LAK ΔSCF on r²SCAN geometries run on amorphous phase of In-Ga-Zn-O with 4:1:1 cation stoichiometry, In atom (neighbours O at 2.13, 2.22, 2.25, 2.27 and 2.36 Å; H at 1.91 Å; nearest metal Ga at 3.17 Å; 1.91 Å from the defect) at an O vacancy holding one H (charge +1; as H on metal; the missing O was bonded to 3 In and 1 Ga; nearest metals In at 2.1 Å, Ga at 2.2 Å, In at 2.3 Å, In at 2.7 Å and Zn at 3.0 Å) (remark: not checked against measurements; a learned potential made the glass; without the cell's charged background, about 0.2 eV higher per unit of positive charge) finished: XPS chemical shift ΔE_b of the In 3d level relative to its mean in the defect-free film = 0.54 eV
optB88-vdW//rev-vdW-DF2 run on elementary step SiI* → I* + Si* on the Ni-terminated (100) surface of δ-phase Ni2Si in the b < a < c axis setting (remark: not checked against measurements; a bond is so stretched that an adsorbate may be little more than its pieces; the surface itself rearranges) finished: reaction energy with each species adsorbed separately = -0.55 eV
r²SCAN+rVV10 run on SiH2(NEt2)2 adsorbed on amorphous SiO2 with 4.1 Si-CH3 per nm², molecular adsorption, coverage 0.69 nm⁻² (remark: one small patch, and a learned potential made the glass) finished: deformation energy of the surface = 0.02 eV, adsorbate contribution to the deformation energy = 0.03 eV, interaction energy of the deformed adsorbate and surface = -0.75 eV, dispersion component of the adsorption energy from the nonlocal correlation functional = -0.60 eV
r²SCAN with HSE06 band edges run on FeSi-type RuSi, iron at an interstitial site (Fe_i) (remark: an unsure finite-size correction; a lower state may be missing; spin-orbit coupling matters here, and is left out; less sure for a partly filled d or f shell; a charge may not be stable; this method missed its lab check) finished: E(+/2+) - E_VBM = 0.32 eV, E_CBM - E(+/2+) = 0.43 eV, E(0/+) - E_VBM = 0.35 eV, E_CBM - E(0/+) = 0.39 eV, E(-/0) - E_VBM = 0.56 eV, E_CBM - E(-/0) = 0.18 eV
r²SCAN+rVV10 run on isolated Mo adatom on Cu(100) finished: d_min(adatom–Cu) at the saddle point of the lowest-energy hopping path = 2.50 Å, height above the topmost atom of the clean surface at the saddle point of the lowest-barrier hop = 2.03 Å, Bader charge at the saddle point for the most favorable hop = 0.35 e, size of the adatom's Hirshfeld spin moment at the activated state of the easiest hop = 4.37 μ_B
r2SCAN run on amorphous InGaZnO4 of low density (4.75 g/cm³), O atom (bonded to 1 In, 1 Ga and 1 Zn; to 2 In, 1 Ga and 1 Zn without the defect; 3.28 Å from the defect) at an O vacancy holding one H (charge -1; as H on metal; the missing O was bonded to 3 In; nearest metals In at 2.0 Å, In at 2.6 Å, In at 2.9 Å, Zn at 3.1 Å and In at 3.6 Å) (remark: such values missed their lab check; a learned potential made the glass; metals trap two of the electrons, and in HSE06 such forms are almost never as stable as charge +1; the sign means little, as η is near 1) finished: C_Q(¹⁷O) = 3.34 MHz, quadrupole asymmetry parameter η = 0.99
harmonic transition-state theory on RPBE//rev-vdW-DF2 run on the reaction CH2* + O* → CH* + OH* on Ru(0001) finished: log10(k_f/s⁻¹) at 200 °C, per site at unit coverages = 0.5, log10(k_f/s⁻¹) at 300 °C, per site at unit coverages = 2.7, log10(k_f/s⁻¹) at 400 °C, per site at unit coverages = 4.3, log10 of the reverse rate coefficient in s⁻¹ per surface site at 300 °C, for unit coverages of the reacting species = 3.8
DD-RSH-CAM run on YAl3N4 [Cm], Fe on Al's site, an ordered alloy, on the 2a site with 4 N neighbours at a mean 1.96 Å finished: d_min(Fe–N), q = +2 = 1.94 Å, Fe displacement from the ideal lattice site, charge state +2 = 0.16 Å, d_min(Fe–N), q = 0 = 1.98 Å, Fe displacement from the ideal lattice site, charge state 0 = 0.02 Å, d_min(Fe–N), q = -1 = 2.09 Å, Fe displacement from the ideal lattice site, charge state -1 = 0.03 Å
detailed balance with unit sticking on rev-vdW-DF2 run on Al(CH3CH(CH2)CH3)2(Me-amd) adsorbed on Al-terminated RuAl(100), Me-amd: N,N'-dimethylacetamidinate (remark: this method missed its lab check on binding energies) finished: log₁₀ of the desorption rate coefficient in s⁻¹ at 200 °C = 2.0, log₁₀ of the desorption rate coefficient in s⁻¹ at 300 °C = 5.4, log₁₀ of the desorption rate coefficient in s⁻¹ at 400 °C = 7.7
B2GP-PLYP-D3(BJ)//ωB97X-D3(BJ) run on gas-phase dissociative ionization e⁻ + Pt(MeCp)Me3 → Pt(MeCp)Me2⁺ + CH3 + 2 e⁻ (remark: not checked against measurements) finished: thermochemical threshold at 0 K = 8.84 eV
B3LYP-D4/C-PCM run on the aqueous cleavage of the Si-H bond of Si(SiH3)3-H (a cluster model of silicon) by two HF, 3 further explicit waters, etchant at 1 mol/L, its parts already together, direct path with no adduct (remark: this method missed its lab check) finished: Gibbs free energy increase at 25 °C between the two points that define the ωB97M-V barrier = 117.4 kJ mol⁻¹
ωB97X-D3(BJ) run on In(CH3)Cl2···Al(CH3)2Cl product complex formed by gas-phase ligand exchange between InCl3 and Al(CH3)3, singlet spin state finished: distance between the Al and Cl atoms that become bonded in the reaction = 2.30 Å, Mayer bond order of the new Al–Cl bond made by the reaction = 0.66
HSE06 run on Sb_B defect in a freestanding h-BN monolayer (remark: such sites, shapes and spins missed their lab check) finished: M_tot (spin only, q = 0) = 0.0 μ_B, shortest Sb–N bond length, charge state 0 = 2.00 Å, q_Bader(Sb), charge state 0 = 1.71 e, M_tot (spin only, q = -1) = 1 μ_B, shortest Sb–N bond length, charge state -1 = 2.05 Å, q_Bader(Sb), charge state -1 = 1.12 e
ωB97M-V//ωB97X-D3(BJ) run on gas-phase DEA reaction MoCl4 + e⁻ → MoCl3 + Cl⁻ (remark: not checked against measurements) finished: thermochemical threshold at 0 K = -0.28 eV
r²SCAN+rVV10 run on Ti-substituted Pbca ZrO2 (antipolar orthorhombic), Ti/(all cations) = 6.25%, ε_xx = ε_yy = +1% referred to the polar phase's (111) plane, this phase's own lowest-energy orientation, one SQS realization, Zr30Ti2O64 finished: effective coordination number (ECN) of Ti = 6.2, d_mean(Ti), bond length = 2.049 Å, effective coordination number (ECN) of Zr = 6.8, d_mean(Zr), bond length = 2.156 Å, effective coordination number (ECN) of O = 3.4, d_mean(O), bond length = 2.146 Å
ωB97X-D3(BJ) run on gaseous LaO⁺, singlet, cation of: lanthanum monoxide finished: La Hirshfeld charge = 1.50 e, O Hirshfeld charge = -0.50 e
ωB97M-V//ωB97X-D3(BJ) run on gaseous MoOCl(NEt2), name: chloro(diethylamido)oxomolybdenum (remark: a ground state's spin is unsure) finished: E(anion, optimized) − E(anion, neutral geometry) = -0.27 eV
DD-PBE0 on HSE06 geometries run on beta-Si3N4, nitrogen monovacancy (V_N), charge 0, spin 1/2, on the N site with 3 Si at a mean 1.73 Å, about Cs symmetry, nucleus: N with 3 Si at 1.73 Å, 1.73 Å from the atom with the most spin finished: a_iso(¹⁴N) = 29.1 MHz, ¹⁴N dipolar HFCC A_dip (A∥ = A_iso + 2A_dip) = 3.58 MHz, ¹⁴N nuclear quadrupole coupling constant = -2.19 MHz, Voronoi atomic spin population ρ = 0.073 electrons
LAK on r²SCAN geometries run on amorphous phase of In-Ga-Zn-O with 1:3:2 cation stoichiometry, O atom (bonded to 3 Ga; 2.84 Å from the defect) at an O vacancy holding one H (charge +1; as H on metal; the missing O was bonded to 1 Ga and 3 Zn; nearest metals Ga at 1.7 Å, Zn at 2.1 Å, Zn at 2.1 Å, Zn at 2.3 Å and Ga at 3.0 Å) (remark: such values missed their lab check; a learned potential made the glass) finished: C_Q(¹⁷O) = 4.54 MHz
ωB97X-D3(BJ) run on gaseous PdBr⁺, triplet, cation of: palladium monobromide finished: d(Pd–Br) = 2.350 Å
rev-vdW-DF2//r²SCAN+rVV10 run on Br-covered Al(111) at a coverage of 4.8 Br atoms/nm², starting from the clean surface, removal of one surface atom as AlBr(g), in-plane supercell area: 0.83 nm2 (remark: not checked against measurements; a rebuilt layer, which a real surface needn't reach; an upper bound) finished: lowest removal energy found among the sites, with any ligands supplied by the surface = 1.89 eV
ωB97M-V//ωB97X-D3(BJ) run on gas-phase dissociation Ti(OMe)3⁻ → Ti(OMe)2 + OCH3⁻ (remark: not checked against measurements; more diffuse functions might bind the anion more) finished: dissociation energy at 0 K = 3.14 eV
r²SCAN with HSE06 band edges run on zinc-blende GaAs, nickel at the gallium position (Ni_Ga), optimal growth conditions for doping, Ni at -0.36 eV and Ga at -0.67 eV on a chemical-potential scale where the pure elements are 0 (remark: the defect may not keep this charge in a larger cell; not checked against measurements) finished: defect formation energy of the -3 charge state for E_F at the valence band edge = 4.97 eV
HSE06 run on oxygen vacancy with 2 incorporated fluorine atoms near the interface of amorphous Al2O3 on amorphous InGaZnO4, depth in a-InGaZnO4 = 1.6 Å, relative to interface 2 (remark: one site in one model; includes a wider rearrangement of the stack; a lower structure may be missing; not checked against measurements) finished: E_b relative to 2 free F atoms (positive if bound), E_F at the VBM of a-InGaZnO4 = 3.08 eV, total detachment energy of 2 F to free atoms, Fermi level at midgap of amorphous InGaZnO4 = 5.70 eV, energy required to remove 2 F as free atoms, with E_F at the CBM of amorphous InGaZnO4 = 8.33 eV